SnAgCa (space group C2) was studied in PBEsol, where its density of states within about 0.4 eV of the Fermi level equals 0.331 states/eV per atom and its highest zone-centre vibration of the computed cell equals 200.1 cm⁻¹. Al3Rh2Ta (space group P4mm) was studied in HSE06, where its calculated band gap equals 0.00 eV. GaInNa2Se4 (space group I-42m) was studied in TM, where its calculated smallest direct gap equals 1.235 eV. CaPtTe (space group I41md) was studied in r2SCAN, where its volume equals 25.0 Å³/atom.